DFT results

r²SCAN ΔSCF on r²SCAN+rVV10 geometries predicts that a surface Co atom (bonded to 9 Co, and to Al of the adsorbate; level with the adsorbate-free surface's top heavy atom; one of 3 alike) beside reacted AlEt3 (split into C4H10Al (on Co) and C2H5 (on Co)) on bare Co(0001) (coverage 1.19 per nm²) (remark: its lab check passed, but had no case like this; its calibration, in a metal, may not carry over; other products may be lower; about the mean of a spin-split line) has a BE(Co 2p3/2) relative to the Fermi edge with single-line experimental calibration of 778.37 eV.